DFT results

1. RbCr2SbTe2 in P63/mmc: r²SCAN+rVV10 calculated band gap 0.00 eV
2. Pb2CuFeO4 in C2/c: r2SCAN density 8.51 g/cm³, energy above competing phases 51 meV/atom, cohesive energy 4.39 eV/atom
3. CsNb3Te3 in P21/m, no spin: r²SCAN+rVV10 density 6.11 g/cm³, cohesive energy 4.79 eV/atom, states at Fermi level 0.574 per eV per atom
4. Hg3Re2O8 in P-1: r²SCAN+rVV10 density 7.87 g/cm³, energy above competing phases 6 meV/atom, cohesive energy 4.47 eV/atom
5. YSbO3 in R-3: r²SCAN+U magnetic moment 0.00 μB per atom
6. lithium hexafluoroniobate in C2/m: HSE06 calculated band gap 7.46 eV
7. Co2V3O10 in C2/m: r2SCAN formation energy -2.03 eV per atom
8. Ag2Fe2SeS3 in P21: r2SCAN largest atomic moment 3.39 μB, magnetisation 0.00 T, lead of parallel spins over the best other order -490 meV per magnetic atom